Crystal, System, Method, Remark, Result
O-deficient site (V_O) with added N close to the a-Al₂O₃/a-InGaZnO₄ interface, 2.5 Å into the amorphous InGaZnO4 from interface 2, HSE06, one site in one model; not checked against measurements, binding energy (positive if bound) relative to a free N atom (charge 0 before and after) 3.74 eV
O-deficient site (V_O) with added N close to the a-Al₂O₃/a-InGaZn₄O₇ interface, 2.2 Å into the amorphous InGaZn4O7 from interface 1, r²SCAN, one site in one model; a lower structure may be missing; includes a wider rearrangement of the stack; not checked against measurements, binding energy (positive if bound) relative to a free N atom (charge +2 before and after) 3.06 eV; binding energy (positive if bound) relative to a free N atom (Fermi level at the VBM of amorphous InGaZn4O7) 3.42 eV
an O vacancy with added N near the interface of amorphous Al2O3 on amorphous SiO2, 0.6 Å into the amorphous Al2O3 from interface 1, HISS, one site in one model; includes a wider rearrangement of the stack; not checked against measurements, binding energy (positive if bound) relative to a free N atom (Fermi level at the CBM of amorphous Al2O3) 7.28 eV
O-deficient site (V_O) with added N close to the a-Al₂O₃/a-In₃GaZn₂O₈ interface, 6.7 Å into the amorphous In3GaZn2O8 from interface 2, HSE06, one site in one model; the defect moves or rebonds away from this site; a lower structure may be missing; includes a wider rearrangement of the stack; an unsure charge correction; not checked against measurements, binding energy (positive if bound) relative to a free N atom (Fermi level at the VBM of amorphous In3GaZn2O8) 4.54 eV; binding energy (positive if bound) relative to a free N atom (Fermi level at mid-gap of amorphous In3GaZn2O8) 2.28 eV
an O vacancy with added N near the interface of amorphous Al2O3 on amorphous InGa3Zn2O8, 2.6 Å into the amorphous InGa3Zn2O8 from interface 1, HISS, one site in one model; not checked against measurements, binding energy (positive if bound) relative to a free N atom (charge +1 before and after) 4.70 eV; binding energy (positive if bound) relative to a free N atom (charge 0 before and after) 4.08 eV; binding energy (positive if bound) relative to a free N atom (Fermi level at the CBM of amorphous InGa3Zn2O8) 5.15 eV
an O vacancy with added N near the interface of amorphous HfO2 on amorphous InGaZn4O7, 0.2 Å into the amorphous HfO2 from interface 1, r²SCAN, one site in one model; not checked against measurements, binding energy (positive if bound) relative to a free N atom (charge 0 before and after) 5.62 eV
defect complex of an oxygen vacancy and an added nitrogen atom near the a-SiO₂/a-InGaZnO₄ heterointerface (model 2), 3.2 Å into the amorphous InGaZnO4 from interface 1, HSE06, one site in one model; not checked against measurements, binding energy (positive if bound) relative to a free N atom (charge +1 before and after) 3.66 eV; binding energy (positive if bound) relative to a free N atom (charge 0 before and after) 4.15 eV; binding energy (positive if bound) relative to a free N atom (Fermi level at the CBM of amorphous InGaZnO4) 5.80 eV
O-deficient site (V_O) with added N close to the a-HfO₂/a-InGa₃Zn₂O₈ interface, 2.5 Å into the amorphous InGa3Zn2O8 from interface 1, HISS, one site in one model; includes a wider rearrangement of the stack; a lower structure may be missing; not checked against measurements, binding energy (positive if bound) relative to a free N atom (charge +2 before and after) 2.56 eV
O-deficient site (V_O) with added N close to the a-HfO₂/a-In₂O₃ interface, 1.0 Å into the amorphous HfO2 from interface 1, HSE06, one site in one model; not checked against measurements, binding energy (positive if bound) relative to a free N atom (charge +1 before and after) 3.60 eV; binding energy (positive if bound) relative to a free N atom (charge 0 before and after) 4.74 eV
an O vacancy with added N near the interface of amorphous Al2O3 on bixbyite In2O3(001), 1.9 Å into the amorphous Al2O3 from interface 1, HSE06, one site in one model; not checked against measurements, binding energy (positive if bound) relative to a free N atom (charge 0 before and after) 5.70 eV